{"formula": "CoCrN2", "sg": "R3m", "xc": "r2SCAN meta-GGA", "Co local moment [μ_B]": 1.72, "Cr local moment [μ_B]": -1.62}